Simulation summary

[rev-vdW-DF2] CH3NC adsorbed at 15.3 Si nm⁻² precoverage on the Ni-terminated δ-Ni2Si(100) surface (axes b<a<c), surface cell area 1.05 nm²: net QTAIM charge on the adsorbate = -1.80 e, ΔΦ (after minus before adsorption) = -0.44 eV, highest harmonic vibrational frequency of the adsorbate = 3039 1/cm